Crystal  Symmetry  Method  Remark  Enthalpy of mixing ΔH_mix from the P3̄m1 end members PbI₂ and SnI₂ [meV per atom]
SnPbI₄  P2/m, #10  PBEsol+D3(BJ)  doubtful: it includes the strain energy of another functional's geometry  0.377